According to DFT (r2SCAN), KScHf₂O₆ (P4/mmm) (remark: doubtful) has a mean electron effective mass of 1.28 m_e.

According to SevenNet-0+D3(BJ) (machine-learned potential), trigonal Te (P3221) (+1% uniaxial strain along [1-100]) (remark: doubtful: this method may have relaxed the cell to another structure than the given one) has an energy relative to the unstrained cell of 0.066 meV/atom and a uniaxial stress, positive in tension of 0.069 GPa.

At the DFT-PBE level, V4FeAl (P4/mcc) shows a volume of 13.8 Å³/atom.

At the PET-OMat-S+D3(BJ) (machine-learned potential) level, chalcopyrite BeSiN2 (I-42d) (+2.4% uniaxial strain along [001], other dimensions held) shows an energy relative to the unstrained cell of 6.039 meV/atom and a uniaxial stress, positive in tension of 9.606 GPa.

According to PET-OMAD-S (machine-learned potential), Ta₃SiC₄ (P-43m) ([001]–[110] shear strain: +2.25%) has an energy relative to the unstrained cell of 1.555 meV/atom and a shear stress of 1.828 GPa.

At the DFT (LDA) level, W₃Ta₅ (Cmm2) (same cell size and shape as W₃Mo₅) shows a density of states within about 0.2 eV of the Fermi level of 0.787 states/eV per atom.

According to DFT-PBE, ZnFe₂Se₄ (Fd-3m) (remark: not the ground state) has a net magnetic moment of 0.29 μB/atom.

At the DFT-PBE level, CoNiSn2 (Pmm2) (-1.2% uniaxial strain along [100]) shows a lattice constant a of 3.380 Å, a lattice constant b of 3.738 Å, a lattice constant c of 5.299 Å, a density of 8.808 g/cm³, a mean distance to the nearest neighbour of 2.555 Å and a shortest distance from Co to its first shell of neighbours of 2.557 Å.